Calculated properties

## Ca₃In₃Si₂TaO₁₄ (P321, #150)
DFT-HSE06 results
ρ: 4.894 g/cm3
mean distance to the closest neighbouring atom: 1.886 Å
lattice constant a: 8.320 Å
lattice parameter c: 5.240 Å
average distance from the In site to its 4 nearest neighbors: 2.059 Å